Calculated properties

compound, space group, system, method, remark, result
AlRh, "Pm3̄m, cubic", "Zr impurity, rich limits set by the pure elements or spontaneous vacancies, ignoring other compounds", PBEsol on r²SCAN geometries, the same calculation in r2SCAN missed its lab check, "Q (V_Al mechanism, equilibrium, Rh-rich, from the most stable site) 2.29 eV; Q (V_Al mechanism, equilibrium, Al-rich, from the most stable site) 4.23 eV"
ScAl, Pm-3m, "dissolved Pt, rich limits set by the pure elements or spontaneous vacancies, ignoring other compounds", optB86b-vdW on r²SCAN geometries, the same calculation in r2SCAN missed its lab check; this route is in doubt, "Q (V_Al mechanism, equilibrium, Sc-rich, from the most stable site) 2.73 eV; Q (V_Al mechanism, equilibrium, Al-rich, from the most stable site) 4.01 eV"
PtAl2, Fm-3m, "dissolved Re, rich limits set by the pure elements or spontaneous vacancies, ignoring other compounds", DFT (r2SCAN), this method missed its lab check; this route is in doubt, "Q (V_Al mechanism, equilibrium, Pt-rich, from the most stable site) 2.80 eV; Q (V_Al mechanism, equilibrium, Al-rich, from the most stable site) 6.27 eV"